First-principles data

Task: estimate the scalar-relativistic r2SCAN result for the isolated neutral Ti–Kr diatomic system (lowest electronic state found, relative to the separated-atom limit) (remark: not checked against measurements; r2SCAN's free Ti atom has a configuration that isn't the lowest in CCSD(T)).
Answer: interaction potential at an internuclear distance of 1.5 Å 19.53 eV, interaction potential at an internuclear distance of 1.6 Å 13.49 eV, interaction potential at an internuclear distance of 1.8 Å 6.449 eV, interaction potential at an internuclear distance of 2 Å 2.974 eV, interaction potential at an internuclear distance of 2.2 Å 1.316 eV and interaction potential at an internuclear distance of 2.4 Å 0.559 eV

Q: What does scalar-relativistic PBE0 give for an isolated pair of neutral O and Cl atoms (lowest electronic state found, relative to the separate atoms) (remark: not checked against measurements)?
A: The interaction potential at an internuclear distance of 1.4 Å is -2.358 eV.

Task: estimate the scalar-relativistic LDA result for an isolated pair of neutral Y and Tl atoms (lowest electronic state found, relative to the separate atoms) (remark: not checked against measurements).
Answer: interaction potential at an internuclear distance of 0.8 Å 708.1 eV, interaction potential at an internuclear distance of 0.9 Å 434.0 eV and interaction potential at an internuclear distance of 1 Å 273.2 eV

Task: estimate the scalar-relativistic Hartree-Fock result for the isolated neutral He–Ag diatomic system (lowest electronic state found, relative to the separated-atom limit) (remark: not checked against measurements).
Answer: interaction potential at an internuclear distance of 0.07 Å 10980.7 eV, interaction potential at an internuclear distance of 0.1 Å 6374.8 eV, interaction potential at an internuclear distance of 0.125 Å 4396.3 eV, interaction potential at an internuclear distance of 0.15 Å 3189.3 eV, interaction potential at an internuclear distance of 0.2 Å 1881.8 eV and interaction potential at an internuclear distance of 0.25 Å 1224.2 eV

Task: estimate the scalar-relativistic r2SCAN result for the isolated neutral Na–Se diatomic system (lowest electronic state found, relative to the separated-atom limit) (remark: not checked against measurements).
Answer: interaction potential at an internuclear distance of 1.8 Å 1.399 eV, interaction potential at an internuclear distance of 2 Å -0.590 eV and interaction potential at an internuclear distance of 2.2 Å -1.807 eV

Q: What does scalar-relativistic Hartree-Fock give for the isolated neutral Ar–Sb diatomic system (lowest electronic state found, relative to the separated-atom limit) (remark: not checked against measurements)?
A: The interaction potential at an internuclear distance of 2 Å is 5.905 eV, the interaction potential at an internuclear distance of 2.2 Å is 3.873 eV, the interaction potential at an internuclear distance of 2.4 Å is 2.672 eV, the interaction potential at an internuclear distance of 2.6 Å is 1.618 eV, the interaction potential at an internuclear distance of 2.8 Å is 0.973 eV and the interaction potential at an internuclear distance of 3 Å is 0.581 eV.

Task: estimate the scalar-relativistic ωB97M-V result for the isolated neutral Se–Bi diatomic system (lowest electronic state found, relative to the separated-atom limit) (remark: not checked against measurements; lacks spin-orbit coupling, which matters here).
Answer: interaction potential at an internuclear distance of 1.1 Å 160.0 eV, interaction potential at an internuclear distance of 1.2 Å 104.4 eV, interaction potential at an internuclear distance of 1.3 Å 68.73 eV, interaction potential at an internuclear distance of 1.4 Å 45.16 eV, interaction potential at an internuclear distance of 1.5 Å 29.21 eV and interaction potential at an internuclear distance of 1.6 Å 18.29 eV

Q: What does scalar-relativistic Hartree-Fock give for the isolated neutral Ne–Ba diatomic system (lowest electronic state found, relative to the separated-atom limit) (remark: not checked against measurements)?
A: The interaction potential at an internuclear distance of 3.25 Å is 0.186 eV and the interaction potential at an internuclear distance of 3.5 Å is 0.136 eV.